Computed values

| compound | symmetry | system | method | remark | isotropic ⁶⁷Zn hyperfine coupling a [MHz] | axial ⁶⁷Zn hyperfine coupling b (A∥ = a + 2b) [MHz] |
|---|---|---|---|---|---|---|
| wurtzite ZnO | P6₃mc | Cu_Zn-Si_Zn, charge +2, spin 1/2, about C1 symmetry, nucleus: Zn with 4 O at 1.96 to 2.00 Å, 3.18 Å from the atom with the most spin | DD-PBE0 on HSE06 geometries | the isotropic part lacks core polarization | 1.79 | 0.69 |